Computed values

Na$_{4}$SnSe$_{4}$ (P$\bar{4}$2$_{1}$c) by r2SCAN -> refractive index n$_{⊥}$ for polarisation normal to c 2.115, refractive index n$_{c}$ (E ∥ c) 2.096
Ga$_{2}$Te$_{2}$Se (Cc) by r2SCAN -> refractive index n for polarisation along θ = 85° from z, φ = 180° from x 2.873, refractive index for light polarized along the b axis 2.916, refractive index n for polarisation along θ = 5° from z, φ = 0° from x 3.027
strontium zincate (SrZnO$_{2}$) (P3$_{1}$21) by r2SCAN -> refractive index n$_{⊥}$ for polarisation normal to c 1.905, refractive index n$_{c}$ (E ∥ c) 1.911
NaVO2F2 (P21) by r2SCAN -> refractive index n for polarisation along θ = 73° from z, φ = 180° from x 1.559, refractive index n for polarisation along θ = 17° from z, φ = 0° from x 1.671, refractive index for light polarized along the b axis 2.083